Computed values

formula & symmetry & case & method & remark & result \\
\hline
BeS & R3m, #160 & beryllium vacancy (VBe), 3a position with (x, y, z) = (0, 0, 0.68) & r2SCAN with HSE06 band edges & further charges may be stable & FWHM at room temperature of the luminescence from electron capture by a centre of charge -1 0.43 eV \\
AlF3 & P4/nmm, #129 & hydrogen at an interstitial site (H_i) & HSE & - & (+/−) thermodynamic transition level above the valence band edge 6.88 eV; (+/−) thermodynamic transition level below the conduction band edge 3.15 eV \\
Sr3Mn2WO9 & P-3m1, #164 & (0001) slab, terminated by half a plane of Mn, with SrO3 beneath & r²SCAN & - & work function φ 2.76 eV \\
Ba6SnNb4O18 & R-3m, #166 & (0001) slab, Ba-terminated, with 3 O beneath & r²SCAN & - & surface energy per unit area 0.65 J/m^2 \\
RhSbAs & P21/c & O on As's site & r2SCAN with HSE06 band edges & further charges may be stable & zero-phonon line (ZPL) for hole capture at q = -1 0.38 eV; reorganisation energy λ for hole capture by a centre of charge -1 0.17 eV; average phonon energy for hole capture in charge state -1 14 meV; lower-bound estimate of the Huang–Rhys parameter S for hole trapping in charge state -1 12.2; classical hole capture barrier from the configuration coordinate diagram (initial charge -1) 0.06 eV \\
Sb8Se9S3 & P-1, #2 & (012) slab, SeS-terminated, with 4 Sb beneath, from the bulk band edges & HSE & - & electron affinity (EA) 4.10 eV \\
Sr2Au2Bi & Cmmm, #65 & (041) slab, Au-terminated, with Sr2Bi beneath & r2SCAN+rVV10 & - & work function φ 3.02 eV \\
GaN & - & complex formed by substitutional manganese on the gallium site and substitutional calcium on the gallium site (MnGa–CaGa) & HSE & - & association energy for EF at the VBM (positive if bound) 0.75 eV; association energy for EF at midgap (positive if bound) 0.37 eV; association energy for EF at the CBM (positive if bound) -0.46 eV; association energy for neutral pair from neutral constituents (positive if bound) 1.23 eV \\
Ruddlesden–Popper La4Co3O10 & P2_1/c, #14 & (010) slab, terminated by half a plane of O, with O, pattern: 2 of 2 that end so beneath & r²SCAN & - & outward displacement of the outermost O atoms relative to the slab centre -0.28 Å \\
CH5B9Br5Cs & P4/nmm, #129 & (001) slab, H-terminated, with C, 4 H, 4 B and 4 B beneath, from the bulk band edges & HSE & - & electron affinity (EA) 2.14 eV \\
BN & F-43m & B vacancy & PBE0 & v_B(-3) may not be converged & (2−/3−) thermodynamic transition level above the valence band edge 3.88 eV \\
BaPd4B & Pnma & (100) surface, ending in Pd over PdB & r²SCAN & - & azimuthally averaged tensile surface stress 1.2 N/m \\
Cu2WSe4 & I-42m, #121 & - & r2SCAN+rVV10 & - & calculated electronic band gap of a single layer 1.44 eV; calculated minimum direct band gap of the monolayer 1.79 eV; calculated Eg (monolayer, with SOC) 1.44 eV \\
Cu2.667Ag0.333AsS4 & Pmn2_1, #31 & random alloy & r²SCAN & - & volume per atom 18.6 Å³ per atom \\
6H-perovskite Ba3NiIr2O9 & - & - & r2SCAN+U & - & formation energy -1.97 eV/atom \\
tetragonal SrSnO3 & - & oxygen vacancy (VO), 4a (0, 0, 0.25), allowed μi giving the lowest defect ΔHf & r2SCAN with HSE06 band edges & - & E_f(q = +2, EF = E_VBM) -3.87 eV \\
TlNdS2 & R-3m, #166 & - & r2SCAN+rVV10 with HSE06 band edges & - & p-type doping limit above the VBM -0.23 eV; n-type doping limit below the CBM 0.88 eV \\
Zr2Al3 & Fdd2, #43 & (111) slab, ZrAl-terminated, with Zr beneath & r²SCAN & - & work function φ 3.94 eV \\
LuV2O6 & P-1, #2 & (100) slab, O-terminated, with O and V beneath & r2SCAN+U & - & local magnetic moment of the topmost V atoms 0.72 Bohr magnetons \\
CeReB4 & Pbam, #55 & (010) slab, terminated by 2 B, with Ce beneath & r²SCAN & - & work function φ 3.74 eV \\
Al2Ti5N3 & R-3m, #166 & (01-12) slab, Al-terminated, with Ti, Ti, N and TiN beneath & r²SCAN & - & outward displacement of the outermost Al atoms relative to the slab centre -0.23 Å \\
CaV3Sb4 & Fmmm, #69 & (011) slab, Sb-terminated, with Sb beneath & r²SCAN & - & local magnetic moment of the topmost V atoms 2.15 Bohr magnetons \\
ZnO & - & complex formed by substitutional sodium on the zinc site and substitutional indium on the zinc site (NaZn–InZn) & PBE0 & a level of Na_Zn may be missing & association energy for (In_Zn-Na_Zn)× from In_Zn• + Na_Zn′ (positive if bound) 0.50 eV \\
CaMg2N2 & P-3m1, #164 & hydrogen at an interstitial site (H_i), under the most favorable growth conditions for the defect & r2SCAN with HSE06 band edges & further charges may be stable & E_f(q = +1, EF = E_VBM) -0.71 eV; E_f(q = -1, EF = E_VBM) 4.05 eV \\